First-principles data

intermetallic HfIrSn (Pnma)
functional: DFT (r2SCAN)
mean density of states in a window of roughly ±0.4 eV centred on EF: 0.440 states/eV per atom
E − E(P-62m): 185.9 meV/atom

FeCo10Ni (Pmm2), at 5 GPa
functional: hybrid DFT (HSE06)
remark: doubtful: the cell isn't fully relaxed
mean density of states in a window of roughly ±0.4 eV centred on EF: 0.313 states/eV per atom
degree of spin polarisation around EF: -29.92 %
highest spin magnetic moment among all atomic sites: 3.262 μ_B

TaRuCoGa (F-43m)
functional: SOGGA
mean density of states in a window of roughly ±0.4 eV centred on EF: 0.593 states/eV per atom
degree of spin polarisation around EF: 39.79 %
highest spin magnetic moment among all atomic sites: 0.800 μ_B

W6Ni7 (R-3m), +1.5% biaxial strain in the (0001) plane
functional: DFT (r2SCAN)
mean density of states in a window of roughly ±0.4 eV centred on EF: 1.060 states/eV per atom
E(ε) − E(0): 9.780 meV/atom
average in-plane stress (σxx + σyy)/2 (tensile > 0): 8.055 GPa

PuB12 (Fm-3m), +2% uniaxial strain along [001]
functional: DFT (r2SCAN)
mean density of states in a window of roughly ±0.4 eV centred on EF: 0.160 states/eV per atom
degree of spin polarisation around EF: 21.56 %
highest spin magnetic moment among all atomic sites: 4.532 μ_B
E(ε) − E(0): 4.040 meV/atom
axial stress under uniaxial loading (tensile positive): 8.265 GPa

TiNb3S8 (titanium niobium sulfide) (P-3m1), -3% biaxial (0001) strain at constant perpendicular cell length
functional: r²SCAN+D3(BJ)
mean density of states in a window of roughly ±0.4 eV centred on EF: 0.423 states/eV per atom
E(ε) − E(0): 25.34 meV/atom
average in-plane stress (σxx + σyy)/2 (tensile > 0): -7.231 GPa

Sc4AsTeSeS (Imma), Imma order with 50% unlike pairs
functional: DFT (r2SCAN)
mean density of states in a window of roughly ±0.4 eV centred on EF: 0.463 states/eV per atom
energy difference ΔE with respect to the P2/m ordered configuration: 0.873 meV/atom

ZrPt3TeSe7 (P3m1), at p = 0.5 GPa
functional: mBEEF
mean density of states in a window of roughly ±0.4 eV centred on EF: 0.224 states/eV per atom

intermetallic W2Pt2AlCu (P21/m), -2% biaxial strain parallel to (001)
functional: mBEEF
mean density of states in a window of roughly ±0.4 eV centred on EF: 0.473 states/eV per atom

Mo3TiS4Se4 (P3m1)
functional: GAM
mean density of states in a window of roughly ±0.4 eV centred on EF: 0.151 states/eV per atom

Ni4Ru2WVSi10 (C2)
functional: DFT-PBEsol
mean density of states in a window of roughly ±0.4 eV centred on EF: 0.317 states/eV per atom

intermetallic HfCuPb (Pnma)
functional: MS-B86bl
mean density of states in a window of roughly ±0.4 eV centred on EF: 0.523 states/eV per atom

Sr3Ru2S7 (strontium ruthenium sulfide) (I4/mmm)
functional: EV93
mean density of states in a window of roughly ±0.4 eV centred on EF: 0.878 states/eV per atom

BiIn2Cu2Co2Sb (P1)
functional: optPBE-vdW
mean density of states in a window of roughly ±0.4 eV centred on EF: 0.611 states/eV per atom

RuCu3Al8 (C222), +1.2% biaxial strain in the (010) plane
functional: DFT-PBEsol
mean density of states in a window of roughly ±0.4 eV centred on EF: 0.412 states/eV per atom
average in-plane stress (σxx + σyy)/2 (tensile > 0): 1.855 GPa

Fe4Sn5Si3 (C2)
functional: DFT (LDA)
remark: doubtful: the average over energy may be far from the value at the Fermi level itself, and can even change the other way
mean density of states in a window of roughly ±0.4 eV centred on EF: 0.483 states/eV per atom

CoRh3Bi4P4 (P1), -1% biaxial strain in the (100) plane
functional: DFT (r2SCAN)
remark: doubtful: the average over energy may be far from the value at the Fermi level itself, and can even change the other way
mean density of states in a window of roughly ±0.4 eV centred on EF: 0.203 states/eV per atom

Ba2Nb3O8 (barium niobium oxide) (C2/m)
functional: DFT-PBEsol
mean density of states in a window of roughly ±0.4 eV centred on EF: 0.380 states/eV per atom

Ru12AlSi3 (ruthenium aluminum silicide) (P4/mmm)
functional: HSE12
mean density of states in a window of roughly ±0.4 eV centred on EF: 0.907 states/eV per atom

USb2 (P4/nmm)
functional: DFT (r2SCAN)
mean density of states in a window of roughly ±0.4 eV centred on EF: 0.891 states/eV per atom
highest spin magnetic moment among all atomic sites: 2.129 μ_B
experiment: ordered moment 1.9 μB (ZrSiS type, for U)

intermetallic FePt2Zn (Pmmm), 120-degree spiral spin configuration
functional: DFT (r2SCAN)
mean density of states in a window of roughly ±0.4 eV centred on EF: 0.566 states/eV per atom
highest spin magnetic moment among all atomic sites: 3.386 μ_B
energy difference E − E(ferromagnetic start): 157.0 meV per Fe atom

TaCuTe5 (tantalum copper telluride) (Cmcm)
functional: DFT (r2SCAN)
remark: doubtful
mean density of states in a window of roughly ±0.4 eV centred on EF: 0.393 states/eV per atom

Ta2Nb9 (C2/m)
functional: SCAN+rVV10
mean density of states in a window of roughly ±0.4 eV centred on EF: 1.382 states/eV per atom

intermetallic Ca2Ir2Al7Cd (P2/m), at the lattice parameters of Ba2Ir2Al7Cd
functional: DFT-PBEsol
mean density of states in a window of roughly ±0.4 eV centred on EF: 0.386 states/eV per atom